formula & symmetry & system & theory & remark & result \\
\hline
CaCo2P2 & P3221 & Ru substituting for Co (site 2 of 2), 1 in 12 & GAM & - & computed HOMO-LUMO gap 0.000 eV \\
Al4Si & I4/m & (101) surface, 13.5 Å film & DFT-r2SCAN & doubtful & density of states within about 0.2 eV of the Fermi energy 0.340 states/eV per atom \\
BeCdSnSiP$_{4}$ & I-4 & - & WC & doubtful: it includes the strain energy of another functional's geometry & excess enthalpy over a mechanical mixture of I-4 BeCdSn$_{2}$P$_{4}$ and I-4 BeCdSi$_{2}$P$_{4}$ 29.02 meV atom⁻¹ \\
V$_{4}$Ru$_{4}$Ni$_{5}$ & I4/m & (100) surface, 4.6 Å thick & PET-OMat-S (machine-learned potential) & - & surface energy γ 2.77 J/m2 \\
rock-salt PbTe & - & niobium at the lead position, site fraction 1/16 & DFT-PBEsol & doubtful: the moment doesn't fit the electron count, so bands are partly filled on this k-mesh & total magnetization of the cell 2.687 Bohr magnetons; maximum atom-resolved spin moment 1.757 Bohr magnetons \\
BaAuBiSe$_{3}$ & P2$_{1}$/m & - & vdW-DF-cx & - & computed band-gap energy 0.68 eV \\
Ca2MgNi4Sb3 & P-4m2 & - & DFT-HSE06 & - & density of states within about 0.4 eV of the Fermi energy 0.372 states/eV per atom \\
InGaBP$_{3}$ & Cm & neutral hydrogen at an interstitial site, 36 atoms per supercell & DFT (LDA) & doubtful: the moment doesn't fit the electron count, so bands are partly filled on this k-mesh & total magnetization of the cell 0.871 Bohr magnetons; maximum atom-resolved spin moment 0.189 Bohr magnetons \\